The point defect V<sub>Y</sub> in cubic yttria (charge +2, spin 3/2, on the Y site with 6 O at a mean 2.28 Å, about C2 symmetry, nucleus: O with 3 Y at 2.17 to 2.23 Å, 3.13 Å from the atom with the most spin, mean of 2 alike) was studied in HSE06 hybrid DFT (remark: the state is in doubt; the ground state is unsure), where its isotropic ¹⁷O hyperfine coupling a equals -2.59 MHz, its axial ¹⁷O hyperfine coupling b (A∥ = a + 2b) equals -2.58 MHz, its quadrupole coupling eQVzz/h of ¹⁷O equals 1.03 MHz, its field-gradient asymmetry η equals 0.86, its net spin on the atom (in its Voronoi cell) equals 0.053 electrons and its net s spin on the atom (in its PAW sphere) equals 0.001 electrons.
Sc-substituted wurtzite GaN (16.7% cation-site substitution) ((0001) film at -2% biaxial strain, one quasi-random Ga40Sc8N48 cell) was studied in r2SCAN+rVV10, where its volume per cation site equals 22.94 Å³, its c/a ratio equals 1.663, its mean internal parameter u equals 0.3738 and its mean in-plane stress (positive if tensile) equals -8.0 GPa.
Within r2SCAN+rVV10, perovskite CaHfO3 ((001) film at 0% biaxial strain, space group Pnma, pseudocubic axes a ≤ b) (remark: this method missed its lab check; functionals give different space groups; r2SCAN+rVV10 missed a lab check of how strain shifts anatase's soft mode) is found to have a soft-mode frequency along a of 191 cm-1, a soft-mode frequency along b of 91 cm-1, a soft-mode frequency along c of 191 cm-1, a soft-mode share of the ionic permittivity along a of 0.25, a soft-mode share of the ionic permittivity along b of 0.22 and a soft-mode share of the ionic permittivity along c of 0.25.
the reaction Rh(PF3)* → Rh* + PF3* on Al/Rh-terminated RhAl(110) was studied in RPBE//rev-vdW-DF2 (remark: this method puts whole depositions too far uphill), where its reaction energy (each species adsorbed separately) equals 0.07 eV.
NiPdP (P-62m) (r2SCAN structure) was studied in LAK, where its ballistic conductance per area (across the (0001) plane) equals 0.604 ×10¹⁵ S/m², its ballistic conductance per area (across the (10-10) plane) equals 0.560 ×10¹⁵ S/m², its ballistic conductance per area (across the (11-20) plane) equals 0.578 ×10¹⁵ S/m² and its ballistic conductance per area (across the (10-11) plane) equals 0.584 ×10¹⁵ S/m².
Within r2SCAN meta-GGA, an O atom (bonded to 2 In and 2 Ga at 1.86 to 2.52 Å) in amorphous In-Ga oxide (In:Ga = 1:1) (defect-free, quenched sample 2) (remark: such values missed their lab check; a learned potential made the glass) is found to have a quadrupole coupling C_Q of ¹⁷O of 4.36 MHz and a field-gradient asymmetry η of 0.22.
Within optB88-vdW//rev-vdW-DF2, the reaction Al(CH2CHCH2)(CH3)* → Al(CH2CHCH2)* + CH3* on Al/Ni-terminated NiAl(110) (remark: the same calculation in rev-vdW-DF2 missed its lab check) is found to have an activation barrier from the adsorbed reactant of 0.70 eV.
Within ωB97M(2)//PBE0-D3(BJ), the gas-phase reaction Zr(CH3)2Cp2 → Zr(CH3)Cp2 + CH3 (remark: not checked against measurements) is found to have a reaction enthalpy at 298 K of 264.2 kJ/mol.
Ag on Si's site in alpha-Si3N4 (P31c) (on the 6c site with 4 N neighbours at a mean 1.74 Å) was studied in DD-RSH-CAM, where its distance from the Ag atom to its nearest neighbour, N (charge +1) equals 1.91 Å, its displacement of the Ag atom from the lattice site (charge +1) equals 0.36 Å, its distance from the Ag atom to its nearest neighbour, N (charge 0) equals 2.00 Å, its displacement of the Ag atom from the lattice site (charge 0) equals 0.17 Å, its distance from the Ag atom to its nearest neighbour, N (charge -1) equals 2.03 Å and its displacement of the Ag atom from the lattice site (charge -1) equals 0.21 Å.
The reaction benzaldehyde → C7H6O* (in which its C bonds to the surface's N) on bare TiN(100) (1.16 nm² cell) was studied in r2SCAN+rVV10 (remark: this method missed its lab check on barriers), where its activation barrier (from the adsorbed state) equals 1.13 eV and its transition-state energy (relative to the separated reactants) equals -1.21 eV.
Within scalar-relativistic Hartree-Fock, the Mg–I pair (neutral atoms, isolated) (lowest electronic state found, head-on collision, by centre-of-mass energy) (remark: not checked against measurements) is found to have a distance of closest approach (at 1 eV) of 1.996 Å, a distance of closest approach (at 3 eV) of 1.881 Å, a distance of closest approach (at 10 eV) of 1.656 Å, a distance of closest approach (at 30 eV) of 1.366 Å, a distance of closest approach (at 100 eV) of 1.033 Å and a distance of closest approach (at 300 eV) of 0.786 Å.
Within optB88-vdW//rev-vdW-DF2, the reaction cyclo[CH2CH2CH2CH2CH]* → cyclo[CH2CH2CH2CHCH]* + H* on Ni(111) (remark: the same calculation in rev-vdW-DF2 missed its lab check) is found to have an activation barrier from the adsorbed reactant of 0.15 eV.
Within ωB97M-V/SMD//B3LYP-D4, the aqueous cleavage of the In-N bond of [In(OH)3-NH2]⁻ (a cluster model of InN in an alkali) by H2O2 (keeping its O-O bond) (3 further explicit waters, etchant at 1 mol/L, a path on which the metal first binds the new group) (remark: this method missed its lab check; includes the metal's uptake of water; the metal may hold too few waters) is found to have an electronic energy of the reactant complex relative to the separated reactants of -135.7 kJ/mol, an electronic energy of the first transition state relative to the separated reactants (In-O forms and 2 H transfers) of -105.6 kJ/mol, an electronic energy of the intermediate relative to the separated reactants (with the bond whole and a new group other than water on the metal) of -137.0 kJ/mol, an electronic energy of the second transition state relative to the separated reactants (In-N breaks) of -99.7 kJ/mol and an electronic energy of the product complex relative to the separated reactants of -104.1 kJ/mol.
the reaction CCHCH2CCCH2CH2CO* → CCHCHCCCH2CH2CO* + H* on Ir(211) was studied in RPBE//rev-vdW-DF2 (remark: not checked against measurements), where its reaction energy (each species adsorbed separately) equals -0.63 eV.
Within CCSD(T)//ωB97X-D3(BJ), the EI fragmentation MgI(OH) + e⁻ → [OH]⁺ + MgI + 2e⁻ (gas phase) (remark: not checked against measurements) is found to have a thermochemical threshold energy at 0 K of 17.61 eV.
Within r2SCAN-D4//ωB97X-D3(BJ), the gas-phase ligand exchange SiH2Cl2 + Al(N(CH3)2)3 → SiH2ClN(CH3)2 + Al(N(CH3)2)2Cl (remark: not checked against measurements) is found to have a reaction enthalpy at 298 K of -59.8 kJ/mol.
gaseous Sn(CH2tBu)Cl2 (name: dichloro(neopentyl)tin) was studied in ωB97M-V//ωB97X-D3(BJ) (remark: not checked against measurements), where its adiabatic electron affinity equals 3.08 eV.
Within r2SCAN+rVV10, the bcc Mo(110) / one sheet of graphene / hcp Ru(0001) junction (listed from the bottom up, matched at 17:24:18 surface cells, strained by up to 2.6%, each crystal's close-packed rows turned from the last one's by 5° then 29°, taking the sheet's zigzag rows) (remark: an idealized interface; a layer is distorted or partly rebuilt) is found to have an interlayer spacing (between the lower Mo and the graphene) of 2.56 Å and a shortest Mo-C distance (between the lower Mo and the graphene) of 2.23 Å.
the gas-phase dissociative ionization e⁻ + Ta(iPr)Cl4 → Ta(iPr)Cl3 + Cl⁺ + 2 e⁻ was studied in r2SCAN-D4//ωB97X-D3(BJ) (remark: not checked against measurements), where its thermochemical threshold energy at 0 K equals 16.99 eV.
the post-reactive complex for Al(CH<sub>3</sub>)<sub>2</sub>Cl + Si<sub>2</sub>H<sub>6</sub> → Al(SiH<sub>3</sub>)(CH<sub>3</sub>)Cl + SiH<sub>3</sub>CH<sub>3</sub> (silylation, gas phase) (singlet) was studied in ωB97M-V//ωB97X-D3(BJ) (remark: not checked against measurements), where its enthalpy at 298 K relative to the separated reactants equals -21.2 kJ/mol.
Within LAK on r2SCAN geometries, an O atom (bonded to 2 Ga and 2 Zn at 1.86 to 2.11 Å) in amorphous Ga-Zn-O with Ga:Zn = 2:1 (defect-free, quenched sample 2) (remark: such values missed their lab check; a learned potential made the glass) is found to have a quadrupole coupling C_Q of ¹⁷O of 3.33 MHz.
the Σ11 (113) symmetric tilt grain boundary about the [1-10] axis in fluorite CoSi<sub>2</sub>, with Co substituting for Si (1.07 solute atoms per nm²) was studied in DFT-LDA (remark: the functionals differ on the solute's moment), where its magnetic moment of the Co solute equals 0.00 μB.
An H atom (neighbours Zn at 1.69 Å (which has 3 O), In at 1.87 Å (5 O); nearest O at 2.41 and 2.51 Å) at interstitial H (charge -1; as H on metal; nearest metals Zn at 1.7 Å, In at 1.9 Å, Zn at 2.6 Å, Zn at 2.8 Å and Zn at 3.2 Å) in amorphous In-Zn-O with In:Zn = 1:3 was studied in r2SCAN meta-GGA (remark: such values missed their lab check, which had only other elements; a learned potential made the glass; usually not the lowest form at this charge), where its quadrupole coupling C_Q of ²H equals 0.060 MHz and its field-gradient asymmetry η equals 0.39.
Within rev-vdW-DF2//r2SCAN+rVV10, the ligand transfer F* + Sn(acac)2 → acac* + SnF(acac), which hands acac to a top La atom (originally bonded to 9 F) on LaF3(0001) (1.33 nm² cell) (remark: r2SCAN+rVV10 missed its lab check on barriers; a higher saddle may lie on the way; a lower path may exist; the ligand ends on another atom; the saddle covers only a later part of the step) is found to have an overall barrier (largest rise from any state to a later one, desorption included) of 1.01 eV.